Simulation summary

Q: What does r2SCAN+U give for Ga4VO8 (C2/m) (remark: not an altermagnet)?
A: The degree of spin polarisation of a current flowing in the best direction is 0.00 %, the largest altermagnetic band splitting is 0.00 eV and the average AM spin splitting is 0.000 eV.

Task: estimate the r2SCAN+U result for Li2V3O5 (P-1).
Answer: degree of spin polarisation of a current flowing in the best direction 0.00 %, largest altermagnetic band splitting 0.00 eV and average AM spin splitting 0.000 eV

Q: What does r2SCAN+U give for MnMo2O4 (Fd-3m) (remark: not an altermagnet)?
A: The degree of spin polarisation of a current flowing in the best direction is 0.00 %, the largest altermagnetic band splitting is 0.00 eV and the average AM spin splitting is 0.000 eV.

Q: What does r2SCAN+U give for V2MoO5 (C2/c) (remark: not an altermagnet)?
A: The degree of spin polarisation of a current flowing in the best direction is 0.00 %, the largest altermagnetic band splitting is 0.00 eV and the average AM spin splitting is 0.000 eV.

Task: estimate the r2SCAN+U result for Co2VO5 (Pnnm) (remark: not an altermagnet).
Answer: degree of spin polarisation of a current flowing in the best direction 0.00 %, largest altermagnetic band splitting 0.00 eV and average AM spin splitting 0.000 eV

Q: What does r²SCAN give for iron orthosilicate (Fddd) (remark: not an altermagnet)?
A: The degree of spin polarisation of a current flowing in the best direction is 0.00 %, the largest altermagnetic band splitting is 0.00 eV and the average AM spin splitting is 0.000 eV.

Q: What does r²SCAN give for NdCrS3 (Pnma)?
A: The degree of spin polarisation of a current flowing in the best direction is 0.00 %, the largest altermagnetic band splitting is 0.00 eV, the average AM spin splitting is 0.000 eV and the stabilization energy of the best altermagnetic state over the best non-altermagnetic state is -3.5 meV per magnetic atom.

Q: What does r2SCAN+U give for MgVO2 (Fd-3m) (remark: not an altermagnet)?
A: The degree of spin polarisation of a current flowing in the best direction is 0.00 %, the largest altermagnetic band splitting is 0.00 eV and the average AM spin splitting is 0.000 eV.

Task: estimate the r2SCAN+U result for Li5Fe3Ti2O10 (P1).
Answer: degree of spin polarisation of a current flowing in the best direction 0.00 %, largest altermagnetic band splitting 0.00 eV and average AM spin splitting 0.000 eV

Q: What does r2SCAN+U give for MnFeF6 (P-3) (remark: not an altermagnet)?
A: The degree of spin polarisation of a current flowing in the best direction is 0.00 %, the largest altermagnetic band splitting is 0.00 eV and the average AM spin splitting is 0.000 eV.

Q: What does r²SCAN give for MnSe (P4/nmm) (remark: not an altermagnet)?
A: The degree of spin polarisation of a current flowing in the best direction is 0.00 %, the largest altermagnetic band splitting is 0.00 eV and the average AM spin splitting is 0.000 eV.

Task: estimate the r2SCAN+U result for iron antimonate (P2_1/c).
Answer: degree of spin polarisation of a current flowing in the best direction 0.00 %, largest altermagnetic band splitting 0.00 eV, average AM spin splitting 0.000 eV and stabilization energy of the best altermagnetic state over the best non-altermagnetic state -3.8 meV per magnetic atom